First-principles data

MS2 gives the (100) surface of θ-Al2O3 (space group C2/m) (5.8 Å film) an E_vac − E_VBM of 7.12 eV.

MACE-MPA-0+D3(BJ) (machine-learned potential) predicts that MgGeO3 (space group C2/m) has a bulk modulus B_0 of 129 GPa. In experiments on MgGeO3 (ilmenite, R-3), the bulk modulus is 195 GPa (powder, isothermal, diamond anvil cell XRD).

PBE gives the Pb2Bi2Te5 (010) surface (space group Cm) (9.5 Å film) a CBM depth below vacuum of 4.17 eV.

PBE gives the HfNbO4 (001) surface (space group I41/a) (5.2 Å film) a γ_surf of 0.80 J/m².